Computed values

crystal; case; theory; remark; result
slab model of the tetragonal ZrO₂ (100) surface (P42/nmc, free-standing, 8 cation layers); H₂O adsorbed on both surfaces at 5 per 37 Å² each, indexed to lattice parameters 3.6, 3.6 and 5.2 Å; r2SCAN+rVV10; not checked against measurements; "average bond length d_avg in cation layer 1 from the surface (mean of both sides of the slab) 2.117 Å; average bond length d_avg in cation layer 2 from the surface (mean of both sides of the slab) 2.162 Å; average bond length d_avg in cation layer 3 from the surface (mean of both sides of the slab) 2.158 Å; average bond length d_avg in cation layer 4 from the surface (mean of both sides of the slab) 2.158 Å"
polar o-phase (Pca21) Hf₀.₅Zr₀.₅O₂ (010) film with 6 layers of metal ions and vacuum on both sides; 2 NH₃ adsorbed for every 27 Å² of each face, alternately stacked Hf and Zr planes, polar direction parallel to c; r2SCAN+rVV10; not checked against measurements; "average bond length d_avg in cation layer 1 from the surface (mean of both sides of the slab) 2.148 Å; average bond length d_avg in cation layer 2 from the surface (mean of both sides of the slab) 2.138 Å; average bond length d_avg in cation layer 3 from the surface (mean of both sides of the slab) 2.143 Å"
a free-standing (101) film of 8 cation layers cut from polar orthorhombic (Pca21) HfO2; polar axis c, with 1 × (O replaced by 2 Cl) on each face per 36 Å² cell, faces named by its polarization as cut; r2SCAN+rVV10; "not checked against measurements; the film left that phase as it relaxed, and what it became depends on the search"; "average nearest-neighbour bond length in cation plane 1 starting from the polarisation's positive face 2.155 Å; average nearest-neighbour bond length in cation plane 2 starting from the polarisation's positive face 2.122 Å; average nearest-neighbour bond length in cation plane 3 starting from the polarisation's positive face 2.127 Å; average nearest-neighbour bond length in cation plane 4 starting from the polarisation's positive face 2.128 Å; average nearest-neighbour bond length in cation plane 5 starting from the polarisation's positive face 2.128 Å; average nearest-neighbour bond length in cation plane 6 starting from the polarisation's positive face 2.127 Å"